First-principles data

We ran r²SCAN+rVV10 on Cu3Pt (Pm-3m) and found that its density of states within about 0.4 eV of the Fermi energy is 0.443 states/eV per atom. When GaPt2Ca2 (#12) is calculated with LDA, the density of states within about 0.4 eV of the Fermi energy is 0.430 states/eV per atom. When In5AlN4As2 (P3m1) is calculated with r2SCAN, the density of states within about 0.4 eV of the Fermi energy is 0.138 states/eV per atom. We ran PBEsol on Ti3AsN2 (#194) and found that its density of states within about 0.4 eV of the Fermi energy is 0.513 states/eV per atom, its VRH shear modulus G is 119.8 GPa, its aggregate Young's modulus Y (VRH) is 303.7 GPa, its elastic constant C11 is 347.9 GPa, its elastic constant C12 is 114.4 GPa and its elastic constant C13 is 172.5 GPa.